Calculated properties

| Crystal | Theory | Workfunction [eV] |
|---|---|---|
| kagome CoSn (0001) surface | r2SCAN | 4.57 |